{"compound": "Ga₈Pd₃Tb₃", "space_group": "#71", "method": "r2SCAN", "shear modulus [GPa]": 59, "E [GPa]": 149}